Within r²SCAN+rVV10, the reaction O-SiH2I* + H2O2 → O-SiHI(OH)* + H2O (oxidant's insertion; following O-H* + SiH2I2 → O-SiH2I* + HI; the grafted Si is bonded to one O of the surface) on α-cristobalite SiO2(101) with a single-silanol density of 4.9 nm⁻² (slab area 1.63 nm² per cell) (remark: not checked against measurements; a lower path may exist; other bonds change too) is found to have an activation barrier (from the adsorbed state) of 0.54 eV, a transition-state energy (relative to the separated reactants) of -0.18 eV, a reverse barrier (from the adsorbed products) of 5.53 eV and an overall barrier (largest rise from any state to a later one, desorption included) of 1.41 eV. The reaction N-H* + SnMe(NMe2)3 → N-SnMe(NMe2)2* + HNMe2 (first ligand exchange) on β-Si3N4(0001) with NH2 at 6.0 × 10¹⁴ cm⁻² and NH at 6.0 × 10¹⁴ cm⁻² (slab area 1.50 nm² per cell) was studied in rev-vdW-DF2//r²SCAN+rVV10 (remark: r2SCAN+rVV10 missed its lab check on barriers), where its activation barrier (from the adsorbed state) equals 0.79 eV, its transition-state energy (relative to the separated reactants) equals 0.12 eV, its reverse barrier (from the adsorbed products) equals 1.05 eV and its overall barrier (largest rise from any state to a later one, desorption included) equals 0.79 eV. Within HSE06-D3(BJ)//r²SCAN+rVV10 with a CCSD(T) cluster correction, the etch step (*Ge)2(*GeI)GeI + H2O(g) → (*Ge)2(*GeI)Ge(OH) + HI(g) (H2O replacing I) on I-terminated Ge(100)-(2×1) (one I per dimer atom) (supercell cross-section 1.28 nm²) (remark: r2SCAN+rVV10 missed its lab check on barriers) is found to have an activation barrier (from the adsorbed state) of 1.36 eV, a transition-state energy (relative to the separated reactants) of 1.11 eV, a reverse barrier (from the adsorbed products) of 0.64 eV and an overall barrier (largest rise from any state to a later one, desorption included) of 1.36 eV. Within rev-vdW-DF2//r²SCAN+rVV10, the etch step (*Si)2SiI2 + I2(g) → (*Si)SiI3 + *SiI (I2 breaking the Si-Si back bond; once the site has reacted with 1 HI) on (111)-oriented silicon in which every top surface atom carries one H atom (supercell cross-section 1.15 nm²) (remark: r2SCAN+rVV10 missed its lab check on barriers; a lower path may exist; other bonds change too; the saddle covers only part of the step) is found to have an activation barrier (from the adsorbed state) of 1.86 eV, a transition-state energy (relative to the separated reactants) of 1.22 eV, a reverse barrier (from an intermediate) of 0.17 eV and an overall barrier (largest rise from any state to a later one) of 1.86 eV. The reaction O-H* + Ta(NtBu)(NMe2)3 → O-Ta(NtBu)(NMe2)2* + HNMe2 (first ligand exchange) on α-Al2O3(0001) bearing 15.3 bridging OH per nm² (hydroxylated) (slab area 1.37 nm² per cell) was studied in r²SCAN+rVV10 (remark: this method missed its lab check on barriers; a lower path may exist), where its activation barrier (from the adsorbed state) equals 0.78 eV, its transition-state energy (relative to the separated reactants) equals -0.34 eV and its reverse barrier (from the adsorbed products) equals 0.02 eV.